First-principles data

Task: estimate the HSE06-D3//r2SCAN+rVV10 result for SiHMe3 adsorbed on hydroxylated wurtzite ZnO(0001), with 5.6 bridging OH per nm² (coverage 0.92 per nm², reacted: split into SiC3H9 (on O) and H (on Zn), 1 Si-H bond opened) (remark: not checked against measurements; the slab has an unscreened polarization field; other products may be lower).
Answer: adsorption energy of the reacted state relative to the gas-phase molecule (negative if exothermic) -1.70 eV

Task: estimate the r2SCAN+rVV10 result for atomic N adsorbed on GaN(10-10), with one F on each top Ga and one H on each top N (coverage 1.01 per nm², reacted: NH (with H from the surface, on Ga and N)) (remark: not checked against measurements; other products may be lower).
Answer: adsorption energy of the reacted state relative to the gas-phase molecule (negative if exothermic) -1.91 eV

Task: estimate the r2SCAN+rVV10 result for NH2 on β-Si3N4(0001) with 6.0 Cl and 6.0 NH per nm² (coverage 0.67 per nm², reacted: its N on 1 Si, Cl came loose from the slab, and in the surface 1 Si-Cl bond opened) (remark: not checked against measurements; other products may be lower).
Answer: adsorption energy of the reacted state relative to the gas-phase molecule (negative if exothermic) -0.88 eV

Q: What does HSE06-D3//r2SCAN+rVV10 give for Cl2 on pristine cubic (bixbyite) Y2O3(111) (coverage 0.52 per nm², reacted: split into Cl (on O) and Cl (on Y), 1 Cl-Cl bond opened) (remark: not checked against measurements; other products may be lower)?
A: The adsorption energy of the reacted state relative to the gas-phase molecule (negative if exothermic) is -2.90 eV.

Q: What does RPBE-D3//r2SCAN+rVV10 give for CF2 on OCH3-functionalized α-cristobalite SiO2(101) (4.9 OCH3 per nm²) (coverage 0.61 per nm², reacted: C2H3F2 (with CH3 from the surface, on O)) (remark: not checked against measurements; other products may be lower)?
A: The adsorption energy of the reacted state relative to the gas-phase molecule (negative if exothermic) is -3.25 eV.

Q: What does ωB97M-V//r2SCAN+rVV10 give for adsorbed SiH2I2 on fluorinated bixbyite-phase In2O3(111) with a bridging F density of 3.4 nm⁻² (coverage 0.56 per nm², reacted: split into SiH2I (on O) and I (on In), 1 I-Si bond opened) (remark: not checked against measurements; other products may be lower)?
A: The adsorption energy of the reacted state relative to the gas-phase molecule (negative if exothermic) is -2.57 eV.